Compound	Space group	Case	Method	Remark	Conduction band minimum below the vacuum level [eV]
ordered Hf<sub>0.8</sub>Zr<sub>0.2</sub>Se<sub>2</sub>	C2/m	2D form, thickness of 2 layers	vdW-DF3-opt1	-	5.22
LaBiO<sub>3</sub>(010) surface	P2<sub>1</sub>/c	film thickness 6.3 Å	DFT-r2SCAN	-	2.12
SrH<sub>2</sub>S<sub>2</sub>	P-3m1	2D form, thickness of 4 layers	HSEsol	-	1.21
KScSe<sub>2</sub>(11-20) surface	R3m	film thickness 9.8 Å	optB88-vdW	-	3.07
palladium selenite	-	2D form	DFT-PBEsol	-	4.30
wurtzite-stannite Ag2ZnGeS4	-	(010) face, t_film = 13.9 Å	DFT-PBEsol	-	4.30
zinc germanium nitride(11-20) surface	R3m	film thickness 8.0 Å	DFT-PBEsol	-	5.13
ordered Cd<sub>0.5</sub>Zn<sub>0.5</sub>O(100) surface	Pna2<sub>1</sub>	film thickness 5.9 Å	HISS	-	3.94
ordered MoS<sub>1.5</sub>Te<sub>0.5</sub>	-	2D form	r²SCAN+rVV10	doubtful	4.77
AgCdInSe3	Cm	(010) surface, 10.7 Å film	DFT-HSE06	-	4.28
ordered Sc<sub>0.5</sub>Ga<sub>0.5</sub>N(010) surface	Cm	film thickness 5.1 Å	DFT-HSE06	-	2.40
MgBeZnTe<sub>3</sub>(11-20) surface	P3m1	film thickness 10.6 Å	MS0	-	3.17
ordered SnS<sub>0.25</sub>Se<sub>1.75</sub>	Cm	2D form, thickness of 2 layers	HSE06+D3(BJ)	doubtful	5.06
InPO4	I-4	(100) surface, 7.8 Å film	DFT-HSE06	-	4.35
BaCuAs(110) surface	I4<sub>1</sub>md	film thickness 7.8 Å	DFT-PBEsol	-	2.94
CeCoGeH(101) surface	P4/nmm	film thickness 10.4 Å	DFT-HSE06	-	3.85
copper molybdate-III(100) surface	-	film thickness 4.6 Å	DFT-HSE06	not the ground state	4.19
ordered Cd<sub>0.5</sub>Zn<sub>0.5</sub>S(100) surface	Pmn2<sub>1</sub>	film thickness 5.9 Å	DFT-PBEsol	-	3.83
RbK2H2F(110) slab	I4/mmm, #139	t_film = 11.2 Å	DFT-HSE06	-	0.60
ordered Ba<sub>0.5</sub>Sr<sub>0.5</sub>Cl<sub>2</sub>(11-20) surface	R-3m	film thickness 5.0 Å	DFT-HSE06	-	1.40
CdHg4Te5	Imm2	(100) surface, 9.2 Å film	DFT-r2SCAN	-	4.12
BaCuBi(11-20) surface	P-6m2	film thickness 4.6 Å	DFT-PBEsol	-	2.54
Ag<sub>2</sub>GeTe<sub>3</sub>(010) surface	Cmc2<sub>1</sub>	film thickness 3.8 Å	r²SCAN+D3(BJ)-ATM	-	3.93
Mg<sub>2</sub>Sn<sub>2</sub>GeO<sub>8</sub>(100) surface	C2/m	film thickness 5.0 Å	DFT-r2SCAN	-	3.85